First-principles data

At the LAK on r2SCAN geometries level, a Zn atom (bonded to 4 O; 3.79 Å from the defect) at an O vacancy holding two H (charge 0; as two H on metals; the missing O was bonded to 4 Zn; nearest metals Zn at 1.8 Å, Zn at 2.1 Å, Zn at 2.4 Å, Zn at 2.8 Å and Ga at 3.4 Å) in amorphous multicomponent oxide with In, Ga and Zn cations in a mole ratio of 1:3:6 (remark: such values missed their lab check; a learned potential made the glass) shows a quadrupole coupling C_Q of ⁶⁷Zn of 17.7 MHz.
According to DFT-r2SCAN, nitrogen hopping between interstitial positions in zircon-type ZrSiO4 (path: the lowest for long-range travel, charge -3) (remark: a rival form or path lies close; not checked against measurements) has a lowest principal value of the saddle's elastic dipole less the ground state's orientation average (positive if it expands the crystal) of -10.9 eV, a middle principal value of the saddle's elastic dipole less the ground state's orientation average (positive if it expands the crystal) of -8.1 eV and a highest principal value of the saddle's elastic dipole less the ground state's orientation average (positive if it expands the crystal) of 0.0 eV.
At the r2SCAN with half a core hole level, an O atom (of a hydroxyl; neighbours Ga at 1.87 Å (which has 5 O), Ga at 1.98 Å (5 O); H at 0.964 Å; 0.96 Å from the defect) at interstitial H (charge +1; as a hydroxyl; nearest metals Ga at 2.5 Å, Ga at 2.5 Å, Ga at 2.8 Å, Ga at 2.8 Å and In at 3.0 Å) in amorphous In-Ga-Zn oxide (In:Ga:Zn = 1:4:1) (1 eV broadening, energy scale calibrated to ZnO's measured peak) (remark: such values missed their lab check; a learned potential made the glass) shows an onset of the O K-edge absorption (where the cross-section reaches 0.25 Mb) of 534.59 eV, a centroid of the O K-edge absorption (over 528 to 548 eV) of 540.19 eV, a peak energy of the O K-edge absorption (1st of 2 peaks) of 537.9 eV and a peak energy of the O K-edge absorption (2nd of 2 peaks) of 542.0 eV.
According to rev-vdW-DF2, solid Cd(C8H18O4)(hfac)2 (C8H18O4 has SMILES COCCOCCOCCOC) (molecular crystal, space group Pna21, 4 formula units per primitive cell) has a mean Cd-O bond length of 2.377 Å, a shortest intermolecular F-H contact of 2.45 Å, a shortest intermolecular H-H contact of 2.24 Å and a shortest intermolecular F-F contact of 2.78 Å.